the CsCl-type IrAl(110) / 4 atomic planes of rock-salt TiN(001) / CsCl-type IrAl(110) junction, listed from the bottom up, matched at 7:10:7 surface cells, strained by up to 0.6%, each crystal's close-packed rows turned from the last one's by 9° then 9°
functional: DFT-r2SCAN
remark: an idealized interface
interlayer distance between TiN and the upper IrAl: 2.56 Å
d_min(N-Al) between the TiN and the top IrAl: 2.17 Å
d_min(N-Ir) between the TiN and the top IrAl: 2.28 Å
d_min(Ti-Al) between the TiN and the top IrAl: 2.89 Å
d_min(Ti-Ir) between the TiN and the top IrAl: 2.45 Å

L12 Al3Sc(111) / one sheet of h-BN / L12 Al3Sc(111) junction, listed from the bottom up, matched at 3:16:3 surface cells, each crystal's close-packed rows turned from the last one's by 30° then 30°, the two leads aligned, taking the sheet's zigzag rows
functional: r2SCAN+rVV10
remark: an idealized interface
interlayer spacing (between the lower Al3Sc and the h-BN): 3.66 Å
shortest Al-B distance (between the lower Al3Sc and the h-BN): 3.65 Å
shortest Al-N distance (between the lower Al3Sc and the h-BN): 3.67 Å
shortest Sc-B distance (between the lower Al3Sc and the h-BN): 3.79 Å
shortest Sc-N distance (between the lower Al3Sc and the h-BN): 3.68 Å